an O vacancy near the interface of amorphous La2O3 on amorphous HfO2, 3.5 Å into the amorphous La2O3 from interface 1, at a site bonded to 4 La
functional: hybrid DFT (HSE06)
remark: one site in one model; the glass itself may hold the carrier; the defect moves or rebonds away from this site; includes a wider rearrangement of the stack; not converged with the cell's size; a lower structure may be missing; this method missed its lab check
(+2/0) charge transition level above the VBM of amorphous La$_2$O$_3$: 4.13 eV
energy from the +2/0 transition level up to the amorphous La$_2$O$_3$ CBM: 0.59 eV
(+2/0) charge transition level above the VBM of amorphous HfO$_2$: 4.83 eV
energy from the +2/0 transition level up to the amorphous HfO$_2$ CBM: 0.72 eV